Computed values

Formula; Space group; Theory; Remark; Result
Ag2Br2Cl4InLi; #1; GGA-PBEsol; -; "lowest optical phonon frequency at Γ (imaginary shown as negative) 32.58 cm-1; relative permittivity ε_r (electronic contribution, averaged over directions) 4.141; direction-averaged n(0) 2.035"
MgCdCo2O4; R3m; SevenNet-l3i5 (machine-learned potential); not the ground state; lowest optical phonon frequency at Γ (imaginary shown as negative) 42.87 cm-1